Calculated properties

[r2SCAN] LiCu3HfTe4 (space group P-43m): shear modulus of elasticity = 17 GPa, tensile modulus = 45 GPa
[r2SCAN] Ni₅Zn₄Ge₂ (space group Immm): shear modulus of elasticity = 46 GPa, tensile modulus = 127 GPa
[r2SCAN] RhPd₃ZnIn₃ (space group P4/nmm): shear modulus of elasticity = 37 GPa, tensile modulus = 104 GPa
[r2SCAN] NaCdInI₂Br₂ (space group Pnma): shear modulus of elasticity = 3 GPa, tensile modulus = 7 GPa
[PBEsol] ZrPt₅Al (space group C2/m): shear modulus of elasticity = 99 GPa, tensile modulus = 260 GPa
[r2SCAN] Ti₃NbGaGe₇ (space group Imm2): shear modulus of elasticity = 84 GPa, tensile modulus = 206 GPa
[r2SCAN] Ba₃NTe (space group Cmcm): shear modulus of elasticity = 12 GPa, tensile modulus = 31 GPa
[r2SCAN+rVV10] Cd₂SnGeAs₄ (space group I4̄): shear modulus of elasticity = 28 GPa, tensile modulus = 72 GPa
[r2SCAN+rVV10] Sr₂LaAl₃Sn₂O₁₂ (space group I4₁/acd): shear modulus of elasticity = 78 GPa, tensile modulus = 200 GPa
[r2SCAN] ordered CdTe₀.₅S₀.₅ (space group Pmc2₁): shear modulus of elasticity = 15 GPa, tensile modulus = 42 GPa
[r2SCAN+rVV10] HgCdTeSe (space group R3m): shear modulus of elasticity = 13 GPa, tensile modulus = 36 GPa
[r2SCAN] Lu₃Zr₃Ni₂ (space group Amm2): shear modulus of elasticity = 25 GPa, tensile modulus = 68 GPa
[r2SCAN+rVV10] SrPdO₃ (space group P6₃cm): shear modulus of elasticity = 46 GPa, tensile modulus = 117 GPa
[r2SCAN] LaCo₂Al₂ (space group I4/mmm): shear modulus of elasticity = 41 GPa, tensile modulus = 100 GPa
[r2SCAN+rVV10] ordered Sr₀.₇₅Ca₀.₂₅Bi₃ (space group Im3̄m): shear modulus of elasticity = 13 GPa, tensile modulus = 36 GPa
[r2SCAN] ZnMnN₂ (space group P3m1): shear modulus of elasticity = 104 GPa, tensile modulus = 269 GPa